First-principles data

We ran HSE06 ΔSCF on r²SCAN+rVV10 geometries on a surface Zn atom (bonded to 3 O, and to N of the adsorbate; 1.1 Å below the adsorbate-free surface's top heavy atom) beside the adsorbed product of the step O-Sn(iPr)(NMe2)2* + H2O → O-Sn(iPr)(NMe2)(OH)* + HNMe2 (earlier: Sn(iPr)(NMe2)3 binds at O-H and loses NMe2 as HNMe2) on hydroxylated wurtzite ZnO(0001) with a bridging OH density of 5.6 × 10¹⁴ cm⁻² (adsorbate coverage of 0.92 per nm²) (remark: its lab check passed, but had no case like this; the slab has an unscreened polarization field; the slab's own field lowers the top's lines by roughly 0.2 eV against the substrate's; its calibration, in a metal, may not carry over; the product may have lower forms) and found that its EB(Zn 2p3/2) (adsorbate-free surface E_vac = 0, calibrated to one experimental line) is 1024.37 eV.